Calculated properties

An ordered monolayer of the carboxylic acid C8H8O2 (R-COOH → RCOO* + H*, R = benzyl, H* on a surface anion) on unpassivated (110) face of rutile-structured SnO<sub>2</sub> was studied in BEEF-vdW on rev-vdW-DF2 geometries (remark: not checked against measurements; sensitive to the slab's thickness; a small difference, which magnifies errors; at one density or more, not every molecule is bonded to the surface; at one density or more, protons moved, so the layer isn't quite the equation's product), where its differential reaction energy per molecule from 3.11 to 4.66 molecules/nm² (negative = favorable) equals -0.2 eV.